Computed values

## tantalum metal (Ta) [Im-3m], H interstitial at the 1/2⟨111⟩ screw dislocation, dislocation with b = 1/2⟨111⟩ lying along ⟨111⟩, defect–image distance 8.5 Å along the line
DFT-PBEsol results
nearest-neighbor distance of H at the dislocation core: 1.96 Å
Löwdin charge on H at the dislocation core: -0.10 e
lowest-energy site to core center distance: 2.2 Å
excess Voronoi volume of its most stable site in the clean dislocation core: 1.6 %